First-principles data

With DFT-r2SCAN, we obtain for LaY3 intermetallic [P-6m2] a bulk resistivity times mean free path along the axis where the product is largest of 25.8 ×10⁻¹⁶ Ω m² and a degree of transport spin polarisation of -7 %.